First-principles data

rev-vdW-DF2 predicts that the band of the rock of CH3 bonded to C (the 2nd highest in wavenumber of 3 such; 3 modes per cell) at the reacting site after the step O-H* + Hf(NEtMe)4 → O-Hf(NEtMe)3* + HNEtMe on Ge(100)-(2×1), with one OH and one H on each dimer, and every OH on the same side of the row (1.3 nm² cell) (remark: not checked against measurements; the product may have lower forms) has an infrared intensity (per cell, field normal to the surface) of 7.9 km/mol.

r2SCAN-D4//ωB97X-D3(BJ) gives the electron-induced heterolytic cleavage SiFClBr2 → SiFBr2⁺ + Cl⁻ in the gas phase (remark: not checked against measurements) a thermochemical threshold energy at 0 K of 9.02 eV.

binary-encounter-Bethe (BEB) theory on Hartree-Fock orbitals with an ωB97M-V threshold gives gaseous IrF2Cl2 (name: dichlorodifluoroiridium) (remark: not checked against measurements; its ionization threshold is unsure; Hartree-Fock's electronic state may differ from DFT's) a total electron-impact ionization cross section at 12 eV of 0.0313 Å², a total electron-impact ionization cross section at 15 eV of 0.581 Å², a total electron-impact ionization cross section at 20 eV of 2.64 Å², a total electron-impact ionization cross section at 30 eV of 6.37 Å², a total electron-impact ionization cross section at 50 eV of 9.95 Å² and a total electron-impact ionization cross section at 70 eV of 11.1 Å².

B2GP-PLYP-D3(BJ)//ωB97X-D3(BJ) gives the gas-phase dissociative electron attachment e⁻ + InMe2(SiH3) → InMe(SiH3) + CH3⁻ (remark: not checked against measurements) a thermochemical threshold energy at 0 K of 2.64 eV.

PBE0-D3(BJ)//ωB97X-D3(BJ) gives the gas-phase bond fission of MgHCl yielding MgCl + H (remark: not checked against measurements) a bond dissociation energy at 0 K of 2.75 eV.

r2SCAN+rVV10 gives Al-substituted polar orthorhombic HfO2 with Al on 6.25% of cation sites and 1.56% of the O sites vacant to compensate it ((111) film, 0% epitaxial strain, one Hf30Al2O63 SQS supercell) a density of 10.149 g/cm³ and an effective polar phonon frequency of 290 cm-1.

scalar-relativistic ωB97M-V predicts that the O–As pair (neutral atoms, isolated) (lowest state found, referenced to the free atoms) (remark: not checked against measurements) has an interaction energy (0.15 Å apart) of 8899.1 eV, an interaction energy (0.2 Å apart) of 5087.4 eV, an interaction energy (0.25 Å apart) of 3241.1 eV, an interaction energy (0.3 Å apart) of 2182.6 eV, an interaction energy (0.35 Å apart) of 1479.2 eV and an interaction energy (0.4 Å apart) of 1027.7 eV.

rev-vdW-DF2//r2SCAN+rVV10 gives the reaction MoO2Cl2 → MoO2Cl2* (between the inhibitors) at a full inhibitor layer of butanethiol (bound by BuSH → C4H9S* + ½ H2; 5.7 per nm²), less one molecule per cell, on bare ruthenium(0001) (lateral cell area: 1.57 nm²) (remark: not checked against measurements; the top may be a constrained point on the way into the layer) a transition-state energy (relative to the separated reactants) of -0.34 eV.

ωB97X-D3(BJ) predicts that gaseous AsO(OH) (name: hydroxooxoarsenic) has a zero-point energy of 0.457 eV.

HSE06 on r2SCAN+rVV10 geometries predicts that polar orthorhombic (Pca21) Hf0.5Zr0.5O2 with Ge on 6.25% of the cation sites (biaxially strained (-2%) (111) film, single Hf15Zr15Ge2O64 SQS, coherent polarization reversal, O-crossing path through Pbcm (cation planes traversed)) has a calculated band gap (at the transition state) of 5.3 eV.

PBEsol gives wurtzite Al0.75Sc0.25N with 12.5% Y on the cation sublattice (relaxed lattice parameters and positions (zero stress), one Al30Sc12Y6N48 SQS, no configurational averaging) a longitudinal sound speed along c at open circuit of 8.05 km/s.

r2SCAN ΔSCF on r2SCAN+rVV10 geometries predicts that a Br atom (bonded to 2 Zn of the surface) of reacted HBr (split into Br (on Zn) and H (on O)) on bare, unpassivated amorphous InGaZnO4 (coverage 0.86 × 10¹⁴ cm⁻²) (remark: its lab check passed, but had no case like this; one small patch, and a learned potential made the glass; other products may be lower) has a core-level Br 3d5/2 binding energy (from the vacuum level of the adsorbate-free surface, calibrated to one measured line) of 74.93 eV.

r2SCAN on PBEsol geometries gives nickel atoms randomly occupying aluminum lattice sites in NiAl [#221] (2.8 defects per 100 lattice sites, i.e. 6% of the Al sublattice) a density of states at the Fermi level of 0.45 states/(eV atom).

PBE0-D3(BJ)//ωB97X-D3(BJ) gives the gas-phase dissociative electron attachment e⁻ + GaMe(OMe)2 → GaMe(OMe) + OCH3⁻ (remark: not checked against measurements) a thermochemical threshold energy at 0 K of 2.26 eV.

HSE06 on r2SCAN+rVV10 geometries predicts that a protonic defect bonded to O at the (010) 180° domain wall of ferroelectric orthorhombic HfO2 (space group Pca2₁) (defect of charge +1 at the 3-coordinated O site (0.25, 0.75, 0.25) in paraelectric parent coordinates, one per 53 Å² of Pbca-like wall, tetragonal pattern inverted, polar layers unshifted, oxygen traversing the cation plane as the wall advances) (remark: not checked against measurements; uncorrected for its images' field, which can attract the wall) has a barrier for the wall to step through the defect (easier direction) of 0.889 eV, a barrier for the wall to step through the defect (harder direction) of 0.937 eV, a highest overall climb for the wall to pass the defect (easier direction) of 1.037 eV and a highest overall climb for the wall to pass the defect (harder direction) of 1.056 eV.

ωB97M-V//ωB97X-D3(BJ) gives the gas-phase dissociation NiF(acac)⁺ → NiF⁺ + acac (acac: acetylacetonato) (remark: not checked against measurements; a ground state's spin is unsure; spin-contaminated) a dissociation energy at 0 K of 4.62 eV.

transition-state theory on optB88-vdW//r2SCAN+rVV10 predicts that the reaction [C4H7O]* + Ru(dmbd)(CO)3 → [C4H7O]Ru(dmbd)(CO)2* + CO (Ru(dmbd)(CO)3 = tricarbonyl(2,3-dimethylbutadiene)ruthenium) at a full inhibitor layer of butanal (bound by butanal → C4H7O* + ½ H2; 5.6 per nm²), less one molecule per cell, on bare TiN(100) (1.78 nm² cell, gas at 10 Pa) (remark: not checked against measurements; from a constrained structure, not a true saddle; its electronic state is in doubt; with estimated vibrations) has a log10 of the rate constant of the reaction from the adsorbed state in s⁻¹ (250 °C) of -24.4.

HSE06 ΔSCF on r2SCAN+rVV10 geometries predicts that a Cl atom (in Cl3Ti; bonded to Ti, and to Hf of the surface) of reacted TiCl4 (split into Cl3Ti (on Hf and O) and Cl (on Hf)) on pristine (001) facet of m-HfO2 (coverage 0.95 × 10¹⁴ cm⁻²) (remark: not checked against measurements; the surface is metastable, as it has a lower form; other products may be lower) has a core-level Cl 2p3/2 binding-energy shift (relative to Cl bonded to Ti in gaseous TiCl4) of -1.44 eV.

LAK on r2SCAN geometries gives In2O3 (Ia-3) with Sn on 6.25% of the In sites (1.9×10²¹ cm⁻³) (periodic array of neutral dopants, site beside 6 O, at the undoped r2SCAN lattice, site symmetry -3, no spin-orbit coupling) (remark: not checked against measurements; another form is close in energy, and other methods may prefer it) a shift of the valence band edge on doping (aligned at the host's cores) of -0.082 eV, a spectral weight kept by the valence band edge of 95 %, a share of the valence band edge on Sn of 0.4 %, a shift of the conduction band edge on doping (aligned at the host's cores) of -0.142 eV, a spectral weight kept by the conduction band edge of 98 % and a share of the conduction band edge on Sn of 4.6 %.

r2SCAN+rVV10 gives polar orthorhombic (Pca21) Hf0.5Zr0.5O2 with Al on 3.12% of the cation sites and F on 1.56% of the anion sites (stress-free, one quasi-random Zr16Hf15AlO63F cell, uniform polarization reversal with oxygen crossing the cation planes, through Pbcm) a mean travel of the anions relative to the cations of 0.725 Å and an effective charge of an anion over its travel of -2.00 e.

LAK on r2SCAN geometries gives an In atom (bonded to 5 O; 3.41 Å from the defect) at an O vacancy (charge +2; the missing O was bonded to 1 In and 2 Ga; nearest metals Ga at 2.1 Å, In at 2.3 Å, Ga at 2.8 Å, In at 3.4 Å and Ga at 3.4 Å) in In-Ga-O in the amorphous phase (In:Ga at. ratio 3:1) (remark: such values missed their lab check, which had only other elements; a learned potential made the glass; includes a lasting rearrangement of the glass) a quadrupole coupling C_Q of ¹¹⁵In of -142 MHz.

r2SCAN+rVV10//rev-vdW-DF2 gives P adatoms on the Si-terminated (011) surface of MnP-type RhSi (axes b < a < c) (simulation cell of 1.58 nm² in the surface plane) (remark: not checked against measurements; at best metastable in rev-vdW-DF2) a mean formation energy per adsorbate (16.4 per nm², against PH3(g) and H2(g)) of -0.38 eV.

r2SCAN+rVV10 gives dichlorobis(cyclopentadienyl)hafnium adsorbed on a full inhibitor layer of butanethiol (bound by BuSH → C4H9S* + ½ H2; 6.1 per nm²), less one molecule per cell, on bare copper(111) (lateral cell area: 1.48 nm²) a shortest distance from the molecule's Cl to an inhibitor's H of 2.79 Å, a height of the precursor's Hf above the undisturbed layer's top heavy atom of 2.3 Å and a net Bader charge of the adsorbed molecule of 0.01 e.

r2SCAN predicts that an unsupported nanowire of diameter 1.32 nm with its axis along [100], made of Nb [#229] (25 atoms per period) (remark: magnetic here, unlike the bulk, perhaps spuriously; functionals differ widely on its moments) has a density of states at the Fermi level of 1.19 states/(eV atom).